crystal; symmetry; case; method; remark; result; expt.
TiAuCu2; P4/mmm; (110) surface, 6.7 Å film; BLYP; -; magnetization M 0.18 Bohr magnetons per atom; -
GeSb2Se4; No. 160; -; DFT (PBE); doubtful: the gap is so narrow that the bands may be inverted; me* 0.14 m₀; -
ordered PbZr0.5Ti0.5O3; No. 38; (010) slab, t_film = 8.0 Å; DFT-LDA; -; CBM depth below vacuum 3.16 eV; -
ordered Ga0.8Al0.2As; No. 44; (100) slab, t_film = 8.1 Å; PET-OMat-S (machine-learned potential); -; E_surf 0.58 J/m2; -
ordered Si0.5Ge0.5; No. 187; aluminum incorporated on the silicon sublattice (Al_Si), 6.25% Al doping, +0.8% biaxial strain in the (0001) plane; r2SCAN meta-GGA; -; "cell parameter a 3.938 Å; unit-cell parameter c 6.474 Å; doped-site bond distance d_avg, averaged over the 4 nearest neighbours 2.454 Å; volume change per atom 0.493 %"; -
ordered Ba0.5Ca0.5FCl; No. 74; -; PBE+D4; doubtful; hole conductivity effective mass (directional harmonic mean) 1.590 m₀; -
NaLiTaNbO6; R3; -; MACE-MPA-0 (machine-learned potential); -; B0 98 GPa; -
SiGe7; Cm; -; r2SCAN meta-GGA; -; volume per atom 22.4 Å³/atom; -
AlInOS2; No. 5; -; WC; doubtful: the gap is so narrow that the bands may be inverted; hole conductivity effective mass (directional harmonic mean) 0.321 m₀; -
C49 Si2Ti; No. 63; (001) slab, t_film = 8.8 Å; revPBE; -; work function 4.21 eV; Si2Ti (Fddd): work function 3.95 eV
ordered AlP0.125As0.875; No. 8; -; DFT (PBE); -; formation energy per atom -0.50 eV per atom; -
MoSe2; -; 2D slab; DFT (PBEsol); -; CBM depth below vacuum 3.77 eV; -